With r²SCAN, we obtain for a Zn atom (bonded to 4 O; 3.76 Å from the defect) at interstitial H (charge -1; as H on metal; nearest metals Zn at 1.7 Å, In at 1.9 Å, Zn at 2.2 Å, Zn at 3.3 Å and Zn at 3.3 Å) in a-In–Ga–Zn–O with cation ratio In:Ga:Zn = 5:1:6 (remark: not checked against measurements; a learned potential made the glass; usually not the lowest form at this charge; without the cell's charged background, about 0.2 eV higher per unit of positive charge; with the core hole its sign may differ) a Zn 1s binding energy shift in the initial-state approximation, relative to the Zn mean in the pristine film of -0.19 eV and a Zn 1s binding energy shift in the initial-state approximation, relative to the same atom without the defect of -0.02 eV. With r²SCAN, we obtain for a Zn atom (bonded to 4 O; 3.72 Å from the defect) (the higher in shift of 2 such) at an O vacancy (charge +2; the missing O was bonded to 2 In and 2 Zn; nearest metals In at 2.3 Å, In at 2.6 Å, Zn at 2.7 Å, Zn at 3.0 Å and Zn at 3.1 Å) in amorphous In-Ga-Zn oxide (In:Ga:Zn = 2:1:3) (remark: not checked against measurements; a learned potential made the glass; without the cell's charged background, about 0.2 eV higher per unit of positive charge; with the core hole its sign may differ) a Zn 1s binding energy shift in the initial-state approximation, relative to the Zn mean in the pristine film of 0.21 eV and a Zn 1s binding energy shift in the initial-state approximation, relative to the same atom without the defect of -0.02 eV.